Task: estimate the hybrid DFT (HSE06) result for LaTa7O19 [P-6c2].
Answer: computed bandgap energy 4.72 eV

Task: estimate the hybrid DFT (HSE06) result for Sn(SO4)F2 [P21/c].
Answer: computed bandgap energy 4.62 eV

Task: estimate the hybrid DFT (HSE06) result for Mg2BeAsCl3 [P-3m1].
Answer: computed bandgap energy 1.91 eV

Task: estimate the r2SCAN+rVV10 result for Sc4Cr5Re2O28 [P1].
Answer: computed bandgap energy 2.56 eV

Q: What does hybrid DFT (HSE06) give for NiGa32As32 [R3m]?
A: The computed bandgap energy is 1.01 eV.

Task: estimate the r2SCANh result for YAgBi22Al8O48 [Pm].
Answer: computed bandgap energy 1.68 eV

Q: What does hybrid DFT (HSE06) give for MgZnTiO4 [P4122]?
A: The computed bandgap energy is 4.51 eV.

Task: estimate the hybrid DFT (HSE06) result for MgGa2O4 [P4122].
Answer: computed bandgap energy 4.76 eV

Q: What does r2SCAN+rVV10 give for Ta3Te2 [C2/m]?
A: The computed bandgap energy is 0.00 eV.

Q: What does DD-r2SCANH with spin-orbit coupling give for Cu2Mg10Zn13Te24 [Pm]?
A: The computed bandgap energy is 2.32 eV.

Q: What does DFT (r2SCAN) give for MnTi3Te6 [R-3]?
A: The computed bandgap energy is 0.00 eV.

Task: estimate the r2SCAN+rVV10 result for Ca4TlN [Cmcm].
Answer: computed bandgap energy 0.00 eV